Simulation summary

Task: estimate the GGA-PBEsol result for Y$_{4}$PtGa$_{3}$ (Imm2).
Answer: E$_{form}$ -0.82 eV atom⁻¹

Task: estimate the RPA@PBEsol result for Ti$_{2}$ScN (R3m) (remark: doubtful: it includes the strain energy of another functional's geometry).
Answer: E$_{form}$ -0.87 eV atom⁻¹

Task: estimate the r²SCAN result for Au$_{2}$SnTe$_{3}$ (Cmc2$_{1}$).
Answer: E$_{form}$ -0.08 eV atom⁻¹

Q: What does DFT-LDA give for V$_{4}$ZnC$_{2}$As (P$\bar{6}$m2) (remark: doubtful: it includes the strain energy of another functional's geometry)?
A: The E$_{form}$ is -0.50 eV atom⁻¹.

Q: What does HSE give for BeMnS$_{2}$ (I$\bar{4}$2d) (remark: doubtful: it includes the strain energy of another functional's geometry)?
A: The E$_{form}$ is -1.14 eV atom⁻¹.

Task: estimate the LAK result for PtCo$_{3}$Ag$_{3}$Cu (P$\bar{4}$m2) (remark: doubtful: it includes the strain energy of another functional's geometry).
Answer: E$_{form}$ 0.36 eV atom⁻¹

Q: What does MACE-MPA-0 (machine-learned potential) give for IrAl$_{2}$ (Fm$\bar{3}$m)?
A: The E$_{form}$ is -0.71 eV atom⁻¹.

Task: estimate the r²SCAN result for SrBi$_{4}$O$_{6}$Br$_{2}$ (I4/mmm) (remark: doubtful: it includes the strain energy of another functional's geometry).
Answer: E$_{form}$ -1.56 eV atom⁻¹

Q: What does PET-OMat-S (machine-learned potential) give for RhCuSn$_{3}$ (I4mm)?
A: The E$_{form}$ is -0.09 eV atom⁻¹.

Task: estimate the MACE-MPA-0 (machine-learned potential) result for Nb$_{2}$ZrSeTe$_{5}$ (P3m1) (remark: doubtful: it includes the strain energy of another functional's geometry).
Answer: E$_{form}$ -0.64 eV atom⁻¹

Task: estimate the RPA@r2SCAN result for ScAlSi$_{2}$ (P$\bar{3}$m1).
Answer: E$_{form}$ -0.30 eV atom⁻¹

Task: estimate the PET-OMat-S (machine-learned potential) result for UPSe (P4/nmm).
Answer: E$_{form}$ -1.00 eV atom⁻¹

Q: What does MS2 give for ZrCr$_{2}$SiC$_{4}$ (P3m1) (remark: doubtful: it includes the strain energy of another functional's geometry)?
A: The E$_{form}$ is 0.25 eV atom⁻¹.

Task: estimate the r2SCAN+SOC result for VW$_{3}$S$_{4}$Se$_{4}$ (Imm2) (remark: doubtful: it includes the strain energy of another functional's geometry).
Answer: E$_{form}$ -0.78 eV atom⁻¹

Task: estimate the r2SCAN-L result for Nb$_{4}$ReMo (Cmmm) (remark: doubtful: it includes the strain energy of another functional's geometry).
Answer: E$_{form}$ -0.21 eV atom⁻¹

Q: What does PBEsol+SOC give for V$_{2}$GaC (R$\bar{3}$m) (remark: doubtful: it includes the strain energy of another functional's geometry)?
A: The E$_{form}$ is -0.53 eV atom⁻¹.

Task: estimate the WC result for WRh3 (P63/mmc) (remark: doubtful: it includes the strain energy of another functional's geometry).
Answer: E$_{form}$ -0.30 eV atom⁻¹

Task: estimate the HSE result for TaCu (Pm$\bar{3}$m).
Answer: E$_{form}$ 0.23 eV atom⁻¹

Task: estimate the GGA-PBEsol result for Nb$_{3}$S (Pm$\bar{3}$n).
Answer: E$_{form}$ -0.28 eV atom⁻¹

Q: What does GGA-PBEsol give for PbHfO$_{3}$ (P4mm)?
A: The E$_{form}$ is -2.65 eV atom⁻¹.

Q: What does SevenNet-l3i5 (machine-learned potential) give for PrPd2In (Fm-3m)?
A: The E$_{form}$ is -0.72 eV atom⁻¹.

Q: What does HSE give for LuTe (P-6m2)?
A: The E$_{form}$ is -1.29 eV atom⁻¹.

Task: estimate the GGA-PBEsol result for Ti4CoGa3 (Pmm2).
Answer: E$_{form}$ -0.45 eV atom⁻¹

Task: estimate the r²SCAN result for BaAu$_{4}$Sn (F$\bar{4}$3m).
Answer: E$_{form}$ -0.37 eV atom⁻¹